oxygen on a monolayer of Ni on Cu on Ni(111) at +2% strain by PET-MAD (a learned potential) → adsorption energy of oxygen at a coverage of 1/4 ML -3.84 eV, adsorption energy E_ads of the O added between 1/4 and 1/2 ML -2.80 eV, O adsorption energy (θ = 1/2 → 1 ML) -1.08 eV, ω_⊥ of adsorbed O at θ = 1/4 ML 528 cm⁻¹
O* on strained Ni(111) (ε = +7%) by PET-MAD (a learned potential) → adsorption energy of oxygen at a coverage of 1/4 ML -3.86 eV, adsorption energy E_ads of the O added between 1/4 and 1/2 ML -3.23 eV, O adsorption energy (θ = 1/2 → 1 ML) -1.83 eV, ω_⊥ of adsorbed O at θ = 1/4 ML 469 cm⁻¹
O* on Pd_ML/Au(111) after O₂ exposure (1000 L, T = 350 K) by the mean of r2SCAN and BEEF-vdW → differential E_ads(O) at final coverage -1.25 eV, average adsorption energy per O atom -1.33 eV
a Σ19(116) grain boundary in Mo with O in hole 1 and O in hole 2 and O for its roomy atom by PET-MAD (a learned potential) → E_seg per defect -2.15 eV, grain boundary expansion 0.904 Å